Na2Mn3Cl8 (R-3m), gap: HSE06, wavelength: 589, thickness: 500 by an independent-particle absorption spectrum (r2SCAN+U+rVV10, shifted to HSE06's gap) => optical absorption coefficient α at 589 nm 0.00 per μm, maximum theoretical power conversion efficiency (PCE) of a solar absorber layer 500 nm thick 0.0 %
Sr2TaVO6 (strontium tantalum vanadium oxide) (C2/m, monoclinic), gap: own, wavelength: 589, thickness: 500 by r2SCAN+U with independent particles and r2SCAN+U's gap => optical absorption coefficient α at 589 nm 0.04 per μm, maximum theoretical power conversion efficiency (PCE) of a solar absorber layer 500 nm thick 12.5 %, ion-clamped dielectric constant within the independent-particle approximation (IPA) 5.30